First-principles data

Within r²SCAN, In2Ga2AlN5 [C2] is found to have a me* of 0.15 m_e.

N3 P1 Si4 [No. 12] was studied in MS-B86bl (remark: doubtful: the gap is so narrow that the bands may be inverted), where its me* equals 0.39 m_e.

Within optB88-vdW, a sheet of AgAuCl4 [C2/c] (1 layer) is found to have a me* of 2.07 m_e.

Within rVV10, O6 S2 Sr1 [No. 146] (remark: doubtful: two programs disagree under rVV10) is found to have a me* of 1.99 m_e.